a shorted capacitor of polar (Pca21) Hf0.5Zr0.5O2 (001) between Mo(110) electrodes (8 cation planes thick, ordered alloy, bcc Mo strained to fit the film, abrupt single-domain model, polarization counted from cubic fluorite, with Pt in place of the metal of the electrode's first plane at its top interface, polarized away from the top interface, at the interface that the polarization points away from) was studied in r2SCAN+rVV10 (remark: not checked against measurements; an electrode reconstructed), where its areal density of contacts from the film's O to the electrode's Pt equals 7.6 per nm², its shortest length of contacts from the film's O to the electrode's Pt equals 2.06 Å, its mean length of contacts from the film's O to the electrode's Pt equals 2.11 Å, its areal density of contacts from the film's Zr to the electrode's Pt equals 7.6 per nm², its shortest length of contacts from the film's Zr to the electrode's Pt equals 3.22 Å and its mean length of contacts from the film's Zr to the electrode's Pt equals 3.48 Å.